r²SCAN gives LiYAl4 (space group P-3m1) an electronic density of states near the Fermi level (within about 0.4 eV) of 0.391 states/eV per atom.

rVV10 predicts that Al3GaS4F4 (space group P3m1, No. 156) has a volume per atom of 19 A^3/atom.